DFT results

| crystal | symmetry | case | method | theoretical band gap [eV] |
|---|---|---|---|---|
| trigonal ordered W₀.₅Mo₀.₅Se₁.₅Te₀.₅ | P3m1, no. 156 | -3.6% equibiaxial strain in (0001), other strain components zero | HSE06@PBE | 1.03 |